[r²SCAN] a-In-Zn-O (cation ratio In:Zn = 1:5), Zn atom (bonded to 4 O; 3.23 Å from the defect) at an O vacancy holding one H (charge -1; as H on metal; the missing O was bonded to 2 In and 1 Zn; nearest metals In at 1.7 Å, Zn at 1.8 Å, In at 2.6 Å, Zn at 2.8 Å and In at 3.0 Å) (remark: not checked against measurements; a learned potential made the glass; it may ionize in a larger cell; metals trap two of the electrons, and in HSE06 such forms are almost never as stable as charge +1; without the cell's charged background, about 0.2 eV higher per unit of positive charge; with the core hole its sign may differ): initial-state Zn 1s binding-energy shift (relative to its element's mean in the defect-free film) = -0.51 eV, initial-state Zn 1s binding-energy shift (relative to the same atom without the defect) = -0.10 eV
[r²SCAN] a-Ga-Zn-O (cation ratio Ga:Zn = 1:1), Zn atom (bonded to 4 O; 2.78 Å from the defect) at interstitial H (charge -1; as a hydroxyl; nearest metals Zn at 2.6 Å, Ga at 2.6 Å, Zn at 2.7 Å, Zn at 2.8 Å and Ga at 2.9 Å) (remark: not checked against measurements; a learned potential made the glass; metals trap two of the electrons; without the cell's charged background, about 0.2 eV higher per unit of positive charge; with the core hole its sign may differ): initial-state Zn 1s binding-energy shift (relative to its element's mean in the defect-free film) = -0.14 eV, initial-state Zn 1s binding-energy shift (relative to the same atom without the defect) = 0.06 eV
[r²SCAN] a-InGaZnO (In:Ga:Zn = 5:1:3), Zn atom (bonded to 4 O; 3.15 Å from the defect) at an O vacancy holding one H (charge -1; as H on metal; the missing O was bonded to 1 In, 1 Ga and 1 Zn; nearest metals Zn at 1.5 Å, In at 2.1 Å, Ga at 2.5 Å, Zn at 3.3 Å and Zn at 3.4 Å) (remark: not checked against measurements; a learned potential made the glass; it may ionize in a larger cell; metals trap two of the electrons, and in HSE06 such forms are almost never as stable as charge +1; without the cell's charged background, about 0.2 eV higher per unit of positive charge; with the core hole its sign may differ): initial-state Zn 1s binding-energy shift (relative to its element's mean in the defect-free film) = -0.14 eV, initial-state Zn 1s binding-energy shift (relative to the same atom without the defect) = -0.25 eV
[r²SCAN] amorphous Ga-Zn oxide (Ga:Zn = 2:1), Zn atom (neighbours O at 1.87, 1.92, 1.94 and 2.46 Å; nearest metal Ga at 2.82 Å; 2.81 Å from the defect) at interstitial H (charge +1; as a hydroxyl; nearest metals Ga at 2.3 Å, Ga at 2.5 Å, Ga at 2.5 Å, Ga at 2.7 Å and Zn at 2.8 Å) (remark: not checked against measurements; a learned potential made the glass; includes a lasting rearrangement of the glass; without the cell's charged background, about 0.2 eV higher per unit of positive charge; with the core hole its sign may differ): initial-state Zn 1s binding-energy shift (relative to its element's mean in the defect-free film) = 0.76 eV, initial-state Zn 1s binding-energy shift (relative to the same atom without the defect) = 0.62 eV
[r²SCAN] a-Ga-Zn-O (cation ratio Ga:Zn = 5:1), Zn atom (bonded to 5 O; 3.84 Å from the defect) at an O vacancy (charge 0; the missing O was bonded to 3 Ga; nearest metals Ga at 1.5 Å, Ga at 1.6 Å, Ga at 2.8 Å, Ga at 3.1 Å and Ga at 3.7 Å) (remark: not checked against measurements; a learned potential made the glass; with the core hole its sign may differ): initial-state Zn 1s binding-energy shift (relative to its element's mean in the defect-free film) = -0.23 eV, initial-state Zn 1s binding-energy shift (relative to the same atom without the defect) = -0.11 eV
[r²SCAN] a-InGaZnO (In:Ga:Zn = 2:1:3), Zn atom (bonded to 3 O; 3.81 Å from the defect) at interstitial H (charge +1; as a hydroxyl; nearest metals Zn at 2.4 Å, Zn at 2.4 Å, In at 2.5 Å, In at 2.6 Å and In at 2.7 Å) (remark: not checked against measurements; a learned potential made the glass; without the cell's charged background, about 0.2 eV higher per unit of positive charge; with the core hole its sign may differ): initial-state Zn 1s binding-energy shift (relative to its element's mean in the defect-free film) = 0.90 eV, initial-state Zn 1s binding-energy shift (relative to the same atom without the defect) = 0.09 eV
[r²SCAN] a-InGaZnO (In:Ga:Zn = 3:1:2), Zn atom (bonded to 5 O; 3.65 Å from the defect) at an O vacancy (charge +2; the missing O was bonded to 4 In; nearest metals In at 2.3 Å, In at 2.4 Å, In at 2.5 Å, In at 2.6 Å and Ga at 3.5 Å) (remark: not checked against measurements; a learned potential made the glass; without the cell's charged background, about 0.2 eV higher per unit of positive charge; with the core hole its sign may differ): initial-state Zn 1s binding-energy shift (relative to its element's mean in the defect-free film) = -0.17 eV, initial-state Zn 1s binding-energy shift (relative to the same atom without the defect) = -0.01 eV
[r²SCAN] a-InGaZnO (In:Ga:Zn = 3:1:1), Zn atom (bonded to 4 O; 3.85 Å from the defect) at an O vacancy (charge 0; the missing O was bonded to 2 In and 2 Zn; nearest metals Zn at 1.6 Å, Zn at 1.8 Å, In at 1.8 Å, In at 2.5 Å and Zn at 3.7 Å) (remark: not checked against measurements; a learned potential made the glass; with the core hole its sign may differ): initial-state Zn 1s binding-energy shift (relative to its element's mean in the defect-free film) = -0.33 eV, initial-state Zn 1s binding-energy shift (relative to the same atom without the defect) = 0.00 eV
[r²SCAN] a-InGaZnO (In:Ga:Zn = 3:2:1), Zn atom (bonded to 4 O; 3.59 Å from the defect) at interstitial H (charge -1; as H on metal; nearest metals Ga at 1.6 Å, In at 2.3 Å, Zn at 2.7 Å, In at 2.8 Å and In at 3.3 Å) (remark: not checked against measurements; a learned potential made the glass; usually not the lowest form at this charge; without the cell's charged background, about 0.2 eV higher per unit of positive charge; with the core hole its sign may differ): initial-state Zn 1s binding-energy shift (relative to its element's mean in the defect-free film) = 0.14 eV, initial-state Zn 1s binding-energy shift (relative to the same atom without the defect) = -0.06 eV
[r²SCAN] a-Ga-Zn-O (cation ratio Ga:Zn = 1:2), Zn atom (bonded to 4 O; 3.96 Å from the defect) at an O vacancy (charge +2; the missing O was bonded to 1 Ga and 3 Zn; nearest metals Ga at 2.1 Å, Zn at 2.3 Å, Zn at 2.4 Å, Zn at 2.5 Å and Zn at 3.2 Å) (remark: not checked against measurements; a learned potential made the glass; without the cell's charged background, about 0.2 eV higher per unit of positive charge; with the core hole its sign may differ): initial-state Zn 1s binding-energy shift (relative to its element's mean in the defect-free film) = 0.41 eV, initial-state Zn 1s binding-energy shift (relative to the same atom without the defect) = 0.56 eV
[r²SCAN] a-InGaZnO (In:Ga:Zn = 1:3:6), Zn atom (bonded to 4 O; 3.72 Å from the defect) at an O vacancy holding two H (charge 0; as two H on metals; the missing O was bonded to 3 In and 1 Zn; nearest metals Zn at 2.3 Å, In at 2.3 Å, In at 2.4 Å, In at 2.5 Å and In at 3.0 Å) (remark: not checked against measurements; a learned potential made the glass; with the core hole its sign may differ): initial-state Zn 1s binding-energy shift (relative to its element's mean in the defect-free film) = -0.38 eV, initial-state Zn 1s binding-energy shift (relative to the same atom without the defect) = -0.08 eV
[r²SCAN] amorphous In-Zn oxide (In:Zn = 1:3), Zn atom (bonded to 4 O; 3.51 Å from the defect) at an O vacancy (charge +2; the missing O was bonded to 4 Zn; nearest metals Zn at 2.2 Å, Zn at 2.4 Å, Zn at 2.5 Å, Zn at 2.8 Å and Zn at 3.5 Å) (remark: not checked against measurements; a learned potential made the glass; without the cell's charged background, about 0.2 eV higher per unit of positive charge; with the core hole its sign may differ): initial-state Zn 1s binding-energy shift (relative to its element's mean in the defect-free film) = 0.18 eV, initial-state Zn 1s binding-energy shift (relative to the same atom without the defect) = 0.31 eV
[r²SCAN] a-InGaZnO (In:Ga:Zn = 1:2:1), Zn atom (bonded to 4 O; 3.69 Å from the defect) at interstitial H (charge -1; as H on metal; nearest metals Ga at 1.6 Å, Ga at 2.7 Å, Ga at 2.9 Å, Zn at 3.2 Å and Zn at 3.4 Å) (remark: not checked against measurements; a learned potential made the glass; usually not the lowest form at this charge; without the cell's charged background, about 0.2 eV higher per unit of positive charge; with the core hole its sign may differ): initial-state Zn 1s binding-energy shift (relative to its element's mean in the defect-free film) = -0.08 eV, initial-state Zn 1s binding-energy shift (relative to the same atom without the defect) = -0.09 eV
[r²SCAN] a-In-Zn-O (cation ratio In:Zn = 1:2), Zn atom (bonded to 3 O; to 4 O without the defect; 1.63 Å from the defect) at an O vacancy (charge 0; the missing O was bonded to 2 In and 1 Zn; nearest metals Zn at 1.6 Å, In at 1.7 Å, In at 1.8 Å, In at 3.3 Å and Zn at 3.6 Å) (remark: not checked against measurements; a learned potential made the glass; with the core hole its sign may differ): initial-state Zn 1s binding-energy shift (relative to its element's mean in the defect-free film) = 0.82 eV, initial-state Zn 1s binding-energy shift (relative to the same atom without the defect) = 1.26 eV
[r²SCAN] a-InGaZnO (In:Ga:Zn = 1:1:4), Zn atom (bonded to 4 O; 2.75 Å from the defect) at interstitial H (charge -1; as a hydroxyl; nearest metals Zn at 2.5 Å, Zn at 2.5 Å, Zn at 2.5 Å, Zn at 2.8 Å and Ga at 3.2 Å) (remark: not checked against measurements; a learned potential made the glass; it may ionize in a larger cell; metals trap two of the electrons, and in HSE06 such forms are almost never as stable as charge +1; without the cell's charged background, about 0.2 eV higher per unit of positive charge; with the core hole its sign may differ): initial-state Zn 1s binding-energy shift (relative to its element's mean in the defect-free film) = -0.09 eV, initial-state Zn 1s binding-energy shift (relative to the same atom without the defect) = 0.00 eV
[r²SCAN] a-In-Zn-O (cation ratio In:Zn = 2:1), Zn atom (bonded to 4 O; 3.34 Å from the defect) at an O vacancy holding two H (charge 0; as two H on metals; the missing O was bonded to 4 In; nearest metals In at 2.1 Å, In at 2.3 Å, In at 2.4 Å, In at 2.8 Å and Zn at 3.7 Å) (remark: not checked against measurements; a learned potential made the glass; with the core hole its sign may differ): initial-state Zn 1s binding-energy shift (relative to its element's mean in the defect-free film) = 0.13 eV, initial-state Zn 1s binding-energy shift (relative to the same atom without the defect) = -0.04 eV
[r²SCAN] a-InGaZnO (In:Ga:Zn = 2:3:1), Zn atom (bonded to 4 O; 3.83 Å from the defect) at an O vacancy holding one H (charge +1; as H on metal; the missing O was bonded to 1 In and 2 Ga; nearest metals Ga at 1.8 Å, In at 1.9 Å, Ga at 2.8 Å, Ga at 3.3 Å and Ga at 3.4 Å) (remark: not checked against measurements; a learned potential made the glass; without the cell's charged background, about 0.2 eV higher per unit of positive charge; with the core hole its sign may differ): initial-state Zn 1s binding-energy shift (relative to its element's mean in the defect-free film) = -0.13 eV, initial-state Zn 1s binding-energy shift (relative to the same atom without the defect) = -0.06 eV
[r²SCAN] a-Ga-Zn-O (cation ratio Ga:Zn = 1:5), Zn atom (with a share of the trapped electrons; neighbours O at 1.99, 2.05 and 2.10 Å; nearest metal Zn at 2.61 Å; 1.9 Å from the defect) at an O vacancy holding one H (charge -1; as H on metal; the missing O was bonded to 4 Zn; nearest metals Zn at 1.9 Å, Zn at 2.0 Å, Zn at 2.1 Å, Zn at 2.2 Å and Zn at 3.4 Å) (remark: not checked against measurements; a learned potential made the glass; it may ionize in a larger cell; metals trap two of the electrons, and in HSE06 such forms are almost never as stable as charge +1; without the cell's charged background, about 0.2 eV higher per unit of positive charge; with the core hole its sign may differ): initial-state Zn 1s binding-energy shift (relative to its element's mean in the defect-free film) = 0.32 eV, initial-state Zn 1s binding-energy shift (relative to the same atom without the defect) = 0.56 eV
[r²SCAN] a-InGaZnO (In:Ga:Zn = 5:1:6), Zn atom (bonded to 4 O; 2.70 Å from the defect) at two interstitial H from a split H2 (charge 0; as one H on metal and a hydroxyl; the metals nearest to either H are Zn at 1.7 Å, Zn at 1.8 Å, In at 2.7 Å, Zn at 2.7 Å and Zn at 2.7 Å) (remark: not checked against measurements; a learned potential made the glass; with the core hole its sign may differ): initial-state Zn 1s binding-energy shift (relative to its element's mean in the defect-free film) = 0.18 eV, initial-state Zn 1s binding-energy shift (relative to the same atom without the defect) = 0.44 eV